Calculated properties

Q: What does r2SCAN+rVV10 give for the reaction CH3* + H* → CH4(g) (recombinative desorption) at two bonded surface atoms (Ga-CH3 and As-H) on biaxially strained GaAs(110) (−1.5% in plane, otherwise clean) (1.31 nm² supercell)?
A: The R(C-H) in the transition-state geometry, new bond is 1.59 Å, the R(Ga-C) in the transition-state geometry, bond broken is 2.13 Å, the R(As-H) in the transition-state geometry, bond broken is 1.82 Å and the lower bound on ν_imag at the transition state is 1111 cm-1.